First-principles data

Calculations on the neutral Mg self-interstitial in magnesium nickel oxide (Mg₆NiO₈) in Fm-3m (30-atom cell) with DD-RSH-CAM (remark: doubtful) yield a calculated width of the largest electronic gap close to EF of 3.278 eV.
Calculations on tungsten molybdenum chromium nitride (W₃MoCrN₅) in P3m1 with rVV10 yield an electronic density of states near the Fermi level (within about 0.4 eV) of 0.654 states/eV per atom.
Calculations on rhodium copper silicide (Rh₂CuSi) in P4/mmm with PBEsol yield an electronic density of states near the Fermi level (within about 0.4 eV) of 0.487 states/eV per atom.
Calculations on the intermetallic Fe₂NiGa (100) surface in I4/mmm (5.2 Å film) with r2SCAN yield an electronic density of states near the Fermi level (within about 0.2 eV) of 0.799 states/eV per atom, a spin polarisation in the vicinity of the Fermi level of -58.63 % and a largest local spin magnetic moment μ_spin of 2.943 μ_B.
With r²SCAN+rVV10, we obtain for P substituting for Te in Cs2PbTe2 in C2/c (1 in 12) a cell spin magnetic moment of 1 μ_B and a largest local spin magnetic moment μ_spin of 0.212 μ_B.
With r2SCAN, we obtain for the intermetallic Zr₃Ni (110) surface in Cmcm (12.3 Å film) an average distance from each atom to its closest neighbor of 2.567 angstrom, an extent of the slab's atomic coordinates along the surface normal of 11.27 angstrom and a shortest nearest-neighbor distance of 2.412 angstrom.
With r2SCAN, we obtain for intermetallic IrSn in P-3m1 a lattice parameter a of 3.988 angstrom and a cell parameter along the c axis of 5.637 angstrom.
With PBEsol, we obtain for a neutral Ta vacancy defect (8-fold site) in intermetallic Ta₈W in I4/mmm (27-atom cell, W-rich) an energy of formation of 3.23 eV.
With PBEsol, we obtain for Ta on the U site in uranium copper antimonide (UCuSb) in P6₃/mmc (1 in 12) an electronic density of states near the Fermi level (within about 0.4 eV) of 1.500 states/eV per atom, a spin polarisation in the vicinity of the Fermi level of 22.88 %, a cell spin magnetic moment of 19.97 μ_B and a largest local spin magnetic moment μ_spin of 1.982 μ_B.
Calculations on a 2D slab of WMoS₂Te₂ in Pm (1 layer) with rev-vdW-DF2 (remark: doubtful) yield an electron affinity χ of 4.86 eV.
Calculations on Sb on the S site in CdHg₃STe₃ in Amm2 (1 in 4) with r2SCAN yield a lattice parameter a of 4.548 angstrom, a unit-cell parameter b of 9.022 angstrom, a cell parameter along the c axis of 12.97 angstrom, an average bond length at the dopant site (4 nearest neighbors) of 2.764 angstrom and a per-atom volume change ΔV/V0 of 1.222 %.
With r²SCAN+SOC, we obtain for Cd on the Ga site in calcium zinc gallium silicide (CaZn₂GaSi) in I-4m2 (1 in 5) (remark: doubtful: it includes the strain energy of another functional's geometry) a substitutional energy of 0.43 eV.
Calculations on hafnium zirconium titanium selenide (Hf₂Zr₂TiSe₁₀) in Cm with HSE06+D3 yield a calculated electronic band gap of 0.78 eV.
Calculations on the (10-11) surface of Hf4C3 in R-3m (14.1 Å film) with N12 yield a work function of 3.98 eV.
With MGGAC, we obtain for copper chromium selenide (Cu₄CrSe₄) in I-42m an electronic density of states near the Fermi level (within about 0.4 eV) of 0.399 states/eV per atom, a spin polarisation in the vicinity of the Fermi level of 68.80 % and a largest local spin magnetic moment μ_spin of 3.001 μ_B.
With rev-vdW-DF2, we obtain for scandium tantalum niobium carbide (Sc₃TaNb₂C₆) in C2/m (remark: doubtful: it includes the strain energy of another functional's geometry) a heat of formation of -0.79 eV atom⁻¹.
With PBEsol, we obtain for Mn substituting for Hf (13-fold site) in Hf5Te4 in I4/m (1 in 15) a substitutional energy of 1.70 eV.
Calculations on Al₃B₄N₆As in R3m with rev-vdW-DF2 yield an electronic density of states near the Fermi level (within about 0.4 eV) of 0.057 states/eV per atom.
Calculations on Si on the Al site (next to 1 Cl) in Al₂Te₂ClI in Cm (1 in 12) with rVV10 (remark: doubtful) yield a substitutional energy of 2.12 eV.
With vdW-DF2, we obtain for a sheet of Nb2AgF12 in P-1 (2 layers) a work function of 8.79 eV.
Calculations on neutral Mg on the Pd site (next to 8 Pd and 4 Sc) in intermetallic MgScPd₆ in P4/mmm (32-atom cell) with HSE12s yield an electronic density of states near the Fermi level (within about 0.4 eV) of 0.410 states/eV per atom.
Calculations on In2NbVO8 in I-4 with PBEsol yield a CBM effective mass of 1.43 m_e.
With MACE-MPA-0 (machine-learned potential), we obtain for the (100) surface of HfV2P in Cmcm (5.0 Å film) a surface energy σ of 2.38 J m-2.
Calculations on Sn₂Ge₈Se₅STe₄ in Amm2 with PET-MAD-S 1.6 (machine-learned potential) (remark: doubtful: the cell and its end members may not have kept one structure) yield an energy of mixing ΔE_mix (reference states: SnGe₄Se₃Te₂ and SnGe₄S₃Te₂, both in space group I4mm) of -3.715 meV atom⁻¹.
Calculations on Pb₄SSeTe₂ in Cm with PET-OMAD-S (machine-learned potential) yield an atomic volume of 30.1 Å^3/atom.
With r2SCAN, we obtain for C on the N site (next to 2 Ti and 4 Zr) in hafnium zirconium titanium nitride (HfZr₄TiN₆) in Pm (1 in 12) a substitutional energy of 1.41 eV.
With HSE06, we obtain for a (001)-oriented film of yttrium scandium telluride (YSc₂Te₄) (about 13 Å thick (on the ordered crystal's own axes)) a calculated electronic band gap of 0.00 eV.
With PBEsol, we obtain for the intermetallic Ti₂WAl (110) surface in P4/mmm (4.6 Å film) a surface energy σ of 2.39 J m-2.
Calculations on Ca₂TeCl₂ in P-3m1 with r2SCAN (remark: doubtful) yield a cell parameter along the c axis of 8.095 angstrom.
Calculations on Zr substituting for Sc (6-fold site) in Sc2CoSiGe in C2/m (1 in 12) with PBEsol yield a substitutional energy of 0.02 eV.
With r2SCAN, we obtain for the intermetallic TaRu₃ (0001) surface in R-3m (15.4 Å film) an average distance from each atom to its closest neighbor of 2.629 angstrom, an extent of the slab's atomic coordinates along the surface normal of 13.12 angstrom and a shortest nearest-neighbor distance of 2.555 angstrom.
Calculations on Ga₅N₂As₂Sb in Cm with r2SCAN yield a heat of formation of -0.18 eV atom⁻¹.